Calculated properties

Calculations on MgMn6AlGa2As3 [P-6m2] with PET-OMat-S (machine-learned potential) yield a volume of 14.3 Å³/atom.
With PET-OMat-S (machine-learned potential), we obtain for In5GaP3As3 [P31m] a volume of 27.0 Å³/atom.
Calculations on Ni2GeSi [Pmc21] with PBE yield a volume of 13.0 Å³/atom.
Calculations on Mg4SiGe [P4/mmm] with PBE yield a volume of 21.8 Å³/atom.
Calculations on Hg2SSe [P3m1] with PET-OMAD-S (machine-learned potential) yield a volume of 27.0 Å³/atom.
With PBEsol+U, we obtain for MgCdCr4Se8 [F-43m] a volume of 22.3 Å³/atom.
With PBE, we obtain for In2GaP2As [Imm2] a volume of 25.5 Å³/atom.
Calculations on ZrTaNb4N6 [Cm] with PET-MAD-S 1.6 (machine-learned potential) yield a volume of 11.2 Å³/atom.